Task: estimate the DFT-PBE result for carbon dioxide [P6₃/mmc].
Answer: electron effective mass m* 0.76 m0